First-principles data

At the r²SCAN+SOC level, the (10-10) surface of Au1 In1 Zr1 [P-62m, no. 189] (d_slab = 18.7 Å) shows a density of states within about 0.2 eV of the Fermi level of 0.586 states/eV per atom.

According to r²SCAN, the (110) surface of Au5 Cu3 [P4/mmm, no. 123] (d_slab = 6.0 Å) (remark: doubtful) has a density of states within about 0.2 eV of the Fermi level of 0.319 states/eV per atom.

According to PBEsol, the (11-20) surface of Ag1 Ga1 Zn1 [P3m1, no. 156] (d_slab = 8.8 Å) has a density of states within about 0.2 eV of the Fermi level of 0.318 states/eV per atom.

According to r²SCAN, Cu1 Ti5 [Cmmm, no. 65] has a density of states within about 0.2 eV of the Fermi level of 1.362 states/eV per atom.

According to HSE06+D3(BJ), FeNiTe [P-3m1] has a density of states within about 0.2 eV of the Fermi level of 0.323 states/eV per atom, a spin polarisation near the Fermi level of -21.77 % and a largest spin moment on one atom of 3.192 μB.

According to PBEsol, the (001) surface of Pt1 Se1 Te1 [P2_1/m, no. 11] (d_slab = 13.6 Å) (remark: doubtful) has a density of states within about 0.2 eV of the Fermi level of 0.367 states/eV per atom.

At the r²SCAN+rVV10 level, the (110) surface of Al2 Mo1 W1 [P4mm, no. 99] (d_slab = 9.1 Å) shows a density of states within about 0.2 eV of the Fermi level of 0.451 states/eV per atom.

At the LDA level, Ca1 P1 Rh1 [I4_1md, no. 109] shows a density of states within about 0.2 eV of the Fermi level of 0.459 states/eV per atom.

According to PBEsol, a film with its surfaces parallel to the (110) planes of Ti1 V5 (t_film ≈ 14 Å, surface ∥ parent {211}_cubic) has a density of states within about 0.2 eV of the Fermi level of 1.495 states/eV per atom.

According to HSE06, the (110) surface of Ag1 Al5 Ti4 [P4/mmm, no. 123] (d_slab = 4.0 Å) has a density of states within about 0.2 eV of the Fermi level of 0.786 states/eV per atom.

At the LDA level, the (001) surface of Hf1 Ta5 W6 [Immm, no. 71] (d_slab = 20.5 Å) shows a density of states within about 0.2 eV of the Fermi level of 0.900 states/eV per atom.

According to vdW-DF-C09, a (100) film of NbW8 (about 10 Å thick, with Ta for the outermost W) (remark: doubtful) has a density of states within about 0.2 eV of the Fermi level of 0.756 states/eV per atom.

According to HISS, the (010) surface of Ga1 Si3 Y3 [Imm2, no. 44] (d_slab = 10.4 Å) has a density of states within about 0.2 eV of the Fermi level of 0.442 states/eV per atom.

At the r²SCAN+rVV10 level, the (100) surface of CaCoNiSi2 [I-4m2] (5.8 Å film) shows a density of states within about 0.2 eV of the Fermi level of 0.567 states/eV per atom.

At the r²SCAN+rVV10 level, Al3 Hf1 Ni1 Rh2 Zr2 [Amm2, no. 38] shows a density of states within about 0.2 eV of the Fermi level of 0.478 states/eV per atom.

At the HSE06 level, a film with its surfaces parallel to the (010) planes of Al1 Ir1 La1 (ca. 8 Å thick, in the ordered crystal's own setting, outermost Al sites occupied by Sb) shows a density of states within about 0.2 eV of the Fermi level of 0.381 states/eV per atom.

At the PBEsol level, the (110) surface of ScInMnSe3 [Cmcm] (11.1 Å film) (remark: not the ground state) shows a density of states within about 0.2 eV of the Fermi level of 0.221 states/eV per atom, a spin polarisation near the Fermi level of -30.16 % and a largest spin moment on one atom of 3.921 μB.

According to LDA, the (110) surface of BaPdCuGa2 [P4/nmm] (10.9 Å film) has a density of states within about 0.2 eV of the Fermi level of 0.558 states/eV per atom.

At the BLYP level, the (100) surface of ScRh2Si2 [I4/mmm] (5.9 Å film) shows a density of states within about 0.2 eV of the Fermi level of 0.560 states/eV per atom.

According to HSE06, the (0001) surface of Mn1 Pt3 Sb8 [R-3, no. 148] (d_slab = 3.7 Å) (remark: not the ground state; doubtful) has a density of states within about 0.2 eV of the Fermi level of 0.268 states/eV per atom.

According to LDA, the (11-20) surface of HfTaB4 [P6/mmm] (9.3 Å film) has a density of states within about 0.2 eV of the Fermi level of 0.172 states/eV per atom.

According to rev-vdW-DF2, S2 Se1 Sn2 Te1 [Pm, no. 6] has a density of states within about 0.2 eV of the Fermi level of 0.190 states/eV per atom.

According to HSE06, P1 Sn1 Sr4 [P4/mmm, no. 123] has a density of states within about 0.2 eV of the Fermi level of 0.382 states/eV per atom.

At the PBEsol level, the (001) surface of Ga2 Sr1 Zn1 [Cmcm, no. 63] (d_slab = 13.4 Å) shows a density of states within about 0.2 eV of the Fermi level of 0.461 states/eV per atom.

At the HISS level, the (11-20) surface of Al2 Hf1 Pd4 Ti1 [P-6m2, no. 187] (d_slab = 6.3 Å) shows a density of states within about 0.2 eV of the Fermi level of 0.578 states/eV per atom.

At the LDA level, the (001) surface of ZrNiSi [P4/nmm] (19.0 Å film) shows a density of states within about 0.2 eV of the Fermi level of 0.583 states/eV per atom.

According to HSE06, the (10-10) surface of In1 La1 Ni2 [P6_3/mmc, no. 194] (d_slab = 11.5 Å) has a density of states within about 0.2 eV of the Fermi level of 0.635 states/eV per atom.

At the LDA level, HfZrAg [I4mm] shows a density of states within about 0.2 eV of the Fermi level of 0.544 states/eV per atom and a mean Fermi velocity of 4.277 10⁵ m/s.

According to PBEsol, the (110) surface of Pt5Ag [P4/mmm] (7.8 Å film) (remark: doubtful) has a density of states within about 0.2 eV of the Fermi level of 1.487 states/eV per atom.

At the r²SCAN+SOC level, C1 N1 Nb2 [Cmc2_1, no. 36] shows a density of states within about 0.2 eV of the Fermi level of 0.499 states/eV per atom.

At the HISS level, the (101) surface of Hf4 In5 Mg1 [P4/mmm, no. 123] (d_slab = 9.2 Å) shows a density of states within about 0.2 eV of the Fermi level of 0.544 states/eV per atom.

According to HSE06, the (100) surface of MoNi8 [I4/mmm] (3.7 Å film) has a density of states within about 0.2 eV of the Fermi level of 0.241 states/eV per atom, a spin polarisation near the Fermi level of -28.77 % and a largest spin moment on one atom of 0.881 μB.